| crystal | system | functional | remark | result |
|---|---|---|---|---|
| reaction Ru(EtCp)(dmpd)* → Ru(CH3C(CH)CHC(CH2)CH3)(EtCp)* + H* on Ru(0001) precovered with 5.0 O per nm² | 1.59 nm² cell, dmpd: 2,4-dimethylpentadienyl | optB88-vdW//rev-vdW-DF2 | the same calculation in rev-vdW-DF2 missed its lab check on clean surfaces' barriers | forward activation barrier from the adsorbed reactant 0.83 eV; ΔΔE_TS (covered − clean, each vs. gas phase) 0.04 eV |
| gas-phase dissociation AlCl2(NMe2)⁻ → AlCl2 + NMe2⁻ | - | ωB97M-V//ωB97X-D3(BJ) | not checked against measurements | reaction energy for dissociation at 0 K 4.17 eV |
| layer of NH2 adsorbed on the nitrogen-terminated (10-11) face of epsilon-TaN | 1.12 nm² cell | rev-vdW-DF2 | the surface itself rearranges; at best metastable in rev-vdW-DF2; a forced packing, past saturation | work function at a coverage of 12.5 per nm² 2.87 eV; average net Bader charge on each adsorbate at 12.5 nm^-2 -0.50 e |
| S at the 52.2° Σ75 (3 -4 0)/(2 -11 10) asymmetric GB in bcc Mo | lowest arrangement found, 2.69 solute atoms per nm² | r2SCAN + Landauer transport | this method missed its lab check on pure metals' clean boundaries | solute-induced increase in specific grain boundary resistance 0.145 fΩ m²; AR 1.09 fΩ m²; electron reflection coefficient R (mean), (3 -4 0) side incidence 56.5 %; electron reflection coefficient R (mean), (2 -11 10) side incidence 55.9 %; G/A (Landauer) 0.5157 ×10¹⁵ S/m² |
| antipolar orthorhombic (Pbca) HfO2 with Nb on 6.25% of the cation sites and N on 3.12% of the anion sites | stress-free, one quasi-random Hf30Nb2O62N2 cell | PBEsol | not checked against measurements | ΔE vs. Pca2_1 -14.5 meV per formula unit |
| a-InGaZnO (In:Ga:Zn = 10:1:1) | O atom (neighbours In at 2.06 Å (which has 4 O), In at 2.20 Å (6 O), In at 2.20 Å (6 O), In at 2.42 Å (5 O); 2.83 Å from the defect) at an O vacancy (charge 0; the missing O was bonded to 2 In and 1 Ga; nearest metals Ga at 1.8 Å, In at 2.1 Å, In at 2.6 Å, In at 3.1 Å and In at 3.2 Å) | r2SCAN ΔSCF | not checked against measurements; a learned potential made the glass; it may ionize in a larger cell | ΔEB(O 1s) with respect to the pristine-film O average 0.46 eV |
| zinc-blende-type GaN alloyed with Zn and Ti at cation fractions of 16.7% and 16.7%, respectively | stress-free, one quasi-random Ga32Zn8Ti8N48 cell | HSE06 on r2SCAN+rVV10 geometries | this method missed its lab check | calculated energy gap (counting any defect levels) 2.90 eV |
| gas-phase electron-impact dissociative ionization Rh(O)H + e⁻ → H⁺ + RhO + 2e⁻ | - | r2SCAN-D4//ωB97X-D3(BJ) | not checked against measurements | thermochemical reaction threshold ΔE(0 K) 16.31 eV |